DFT results

formula, space group, case, method, result
AuIn2Sb3, "Cm, no. 8", -, DFT-PBEsol, lattice constant a 7.618 Å; lattice constant b 13.95 Å; lattice constant c 4.600 Å
rucklidgeite (Bi2PbTe4), "R-3m, no. 166", "ultrathin sheet, 2 layers", r2SCAN+rVV10, electron affinity 4.35 eV
AlCu2Au, "Pmmm, no. 47", "(110) facet, 6.6 Å film", vdW-DF2, density of states within about 0.2 eV of the Fermi level 0.372 states/eV per atom
copper monoxide (CuO), "P4_2/mmc, no. 131", "nitrogen replacing oxygen, 12.5% N", DFT-PBE, density of states within about 0.4 eV of the Fermi level 0.520 states/eV per atom